## Ca3SiO in Pnma, at 600 K
r²SCAN results
lattice thermal conductivity (a): 1.8 W/(m K)
lattice thermal conductivity (b): 1.8 W/(m K)
lattice thermal conductivity (c): 1.9 W/(m K)

## Gd3BiO3 in C2/m, at 300 K
r²SCAN results
lattice thermal conductivity (a): 2.3 W/(m K)
lattice thermal conductivity (b): 3.5 W/(m K)
lattice thermal conductivity (c): 1.8 W/(m K)

## Ca3NiTiO6 in R-3c, at 300 K
r²SCAN+U results
lattice thermal conductivity: 2.5 W/(m K)
isotopically pure lattice thermal conductivity: 2.5 W/(m K)
lattice thermal conductivity in 100 nm grains: 2.2 W/(m K)
lattice thermal diffusivity: 0.90 mm²/s
isochoric heat capacity: 2.81 MJ/(m³ K)
heat capacity weighted anharmonic linewidth percent of frequency: 5.8

## BaMg2O3 in Immm, at 300 K
r²SCAN results
lattice thermal conductivity: 9.6 W/(m K)
isotopically pure lattice thermal conductivity: 9.8 W/(m K)
lattice thermal conductivity in 100 nm grains: 6.6 W/(m K)
lattice thermal diffusivity: 3.8 mm²/s
isochoric heat capacity: 2.51 MJ/(m³ K)
heat capacity weighted anharmonic linewidth percent of frequency: 1.8

## Ca3V2O3S4 in P63, at 600 K
r²SCAN results
lattice thermal conductivity (a): 0.85 W/(m K)
lattice thermal conductivity (b): 0.85 W/(m K)
lattice thermal conductivity (c): 1.2 W/(m K)

## MgInAlS4 in I-4, at 600 K
r²SCAN results
lattice thermal conductivity (a): 3.3 W/(m K)
lattice thermal conductivity (b): 3.3 W/(m K)
lattice thermal conductivity (c): 4.2 W/(m K)

## CaZn2As2 in P-3m1, at 300 K
r²SCAN results
lattice thermal conductivity: 4.7 W/(m K)
isotopically pure lattice thermal conductivity: 4.7 W/(m K)
lattice thermal conductivity in 100 nm grains: 3.1 W/(m K)
lattice thermal diffusivity: 2.5 mm²/s
isochoric heat capacity: 1.90 MJ/(m³ K)
heat capacity weighted anharmonic linewidth percent of frequency: 2.1

## Sr2YCu2AlO7 in Ima2, at 300 K
r²SCAN results
lattice thermal conductivity: 2.9 W/(m K)
isotopically pure lattice thermal conductivity: 2.9 W/(m K)
lattice thermal conductivity in 100 nm grains: 2.5 W/(m K)
lattice thermal diffusivity: 1.1 mm²/s
isochoric heat capacity: 2.61 MJ/(m³ K)
heat capacity weighted anharmonic linewidth percent of frequency: 3.2

## Ba3Si2P4 in C2/c, at 300 K
r²SCAN+rVV10 results
lattice thermal conductivity: 1.3 W/(m K)
isotopically pure lattice thermal conductivity: 1.3 W/(m K)
lattice thermal conductivity in 100 nm grains: 0.95 W/(m K)
lattice thermal diffusivity: 1.0 mm²/s
isochoric heat capacity: 1.33 MJ/(m³ K)
heat capacity weighted anharmonic linewidth percent of frequency: 2.0

## BaSiAs2 in I-42d, at 600 K
r²SCAN+rVV10 results
lattice thermal conductivity (a): 1.1 W/(m K)
lattice thermal conductivity (b): 1.1 W/(m K)
lattice thermal conductivity (c): 0.58 W/(m K)

## Ag2MgTiS4 in I-4, at 300 K
r²SCAN results
lattice thermal conductivity: 0.64 W/(m K)
isotopically pure lattice thermal conductivity: 0.65 W/(m K)
lattice thermal conductivity in 100 nm grains: 0.54 W/(m K)
lattice thermal diffusivity: 0.39 mm²/s
isochoric heat capacity: 1.65 MJ/(m³ K)
heat capacity weighted anharmonic linewidth percent of frequency: 6.9

## GeSi2As3 in C2/m, at 600 K
r²SCAN+rVV10 results
lattice thermal conductivity: 9.3 W/(m K)
isotopically pure lattice thermal conductivity: 9.4 W/(m K)
lattice thermal conductivity in 100 nm grains: 5.3 W/(m K)
lattice thermal diffusivity: 5.4 mm²/s
isochoric heat capacity: 1.73 MJ/(m³ K)
heat capacity weighted anharmonic linewidth percent of frequency: 0.99

## double perovskite La2CoFeO6 in R-3, at 600 K
r²SCAN+U results
lattice thermal conductivity: 1.8 W/(m K)
isotopically pure lattice thermal conductivity: 1.8 W/(m K)
lattice thermal conductivity in 100 nm grains: 1.7 W/(m K)
lattice thermal diffusivity: 0.54 mm²/s
isochoric heat capacity: 3.36 MJ/(m³ K)
heat capacity weighted anharmonic linewidth percent of frequency: 6.7

## Sc2O2Se in P63/mmc, at 600 K
r²SCAN results
lattice thermal conductivity: 6.3 W/(m K)
isotopically pure lattice thermal conductivity: 6.4 W/(m K)
lattice thermal conductivity in 100 nm grains: 5.1 W/(m K)
lattice thermal diffusivity: 2.3 mm²/s
isochoric heat capacity: 2.75 MJ/(m³ K)
heat capacity weighted anharmonic linewidth percent of frequency: 3.1

## NiAl2S4 in P4122, at 600 K
r²SCAN results
lattice thermal conductivity: 6.1 W/(m K)
isotopically pure lattice thermal conductivity: 6.1 W/(m K)
lattice thermal conductivity in 100 nm grains: 3.5 W/(m K)
lattice thermal diffusivity: 2.7 mm²/s
isochoric heat capacity: 2.28 MJ/(m³ K)
heat capacity weighted anharmonic linewidth percent of frequency: 2.0

## Sr2InOsO6 in P21/c, at 300 K
r²SCAN results
lattice thermal conductivity: 4.1 W/(m K)
isotopically pure lattice thermal conductivity: 4.1 W/(m K)
lattice thermal conductivity in 100 nm grains: 3.0 W/(m K)
lattice thermal diffusivity: 1.6 mm²/s
isochoric heat capacity: 2.57 MJ/(m³ K)
heat capacity weighted anharmonic linewidth percent of frequency: 2.8

## SrCaZnSbAs in Cmc21, at 300 K
r²SCAN+rVV10 results
lattice thermal conductivity: 2.4 W/(m K)
isotopically pure lattice thermal conductivity: 2.4 W/(m K)
lattice thermal conductivity in 100 nm grains: 1.8 W/(m K)
lattice thermal diffusivity: 1.7 mm²/s
isochoric heat capacity: 1.46 MJ/(m³ K)
heat capacity weighted anharmonic linewidth percent of frequency: 1.4

## InVO4 in Cmcm, at 600 K
r²SCAN results
lattice thermal conductivity (a): 6.9 W/(m K)
lattice thermal conductivity (b): 4.3 W/(m K)
lattice thermal conductivity (c): 5.3 W/(m K)

## AgGe2As3 in Cc, at 600 K
r²SCAN results
remark: metallic, and in good metals electrons carry most of the heat; the lattice part leaves out scattering by electrons, so may be too high
lattice thermal conductivity: 1.9 W/(m K)
isotopically pure lattice thermal conductivity: 1.9 W/(m K)
lattice thermal conductivity in 100 nm grains: 1.2 W/(m K)
lattice thermal diffusivity: 1.1 mm²/s
isochoric heat capacity: 1.71 MJ/(m³ K)
heat capacity weighted anharmonic linewidth percent of frequency: 3.8

## Ca6CoN5 in P63/mcm, at 300 K
r²SCAN results
lattice thermal conductivity: 4.9 W/(m K)
isotopically pure lattice thermal conductivity: 4.9 W/(m K)
lattice thermal conductivity in 100 nm grains: 3.8 W/(m K)
lattice thermal diffusivity: 2.4 mm²/s
isochoric heat capacity: 2.05 MJ/(m³ K)
heat capacity weighted anharmonic linewidth percent of frequency: 2.3

## phenakite-type Li2BeF4, at 300 K
r²SCAN results
lattice thermal conductivity (a): 3.2 W/(m K)
lattice thermal conductivity (b): 3.2 W/(m K)
lattice thermal conductivity (c): 4.3 W/(m K)

## GdAl3(BO3)4 in R32, at 300 K
r²SCAN results
lattice thermal conductivity (a): 10 W/(m K)
lattice thermal conductivity (b): 10 W/(m K)
lattice thermal conductivity (c): 10 W/(m K)

## Y2ZnS4 in Pnma, at 600 K
r²SCAN results
lattice thermal conductivity (a): 1.8 W/(m K)
lattice thermal conductivity (b): 2.5 W/(m K)
lattice thermal conductivity (c): 2.4 W/(m K)

## YMgInS4 in Imma, at 300 K
r²SCAN results
lattice thermal conductivity: 6.5 W/(m K)
isotopically pure lattice thermal conductivity: 6.5 W/(m K)
lattice thermal conductivity in 100 nm grains: 3.1 W/(m K)
lattice thermal diffusivity: 4.0 mm²/s
isochoric heat capacity: 1.62 MJ/(m³ K)
heat capacity weighted anharmonic linewidth percent of frequency: 1.9